Simulation summary

* Ti2NiCoO6 [R3, rhombohedral], neutral titanium monovacancy (site 2 of 2), 40 atoms per supercell: PBEsol (remark: not the ground state) net spin moment of the cell 20 μB, largest spin moment on one atom 2.560 μB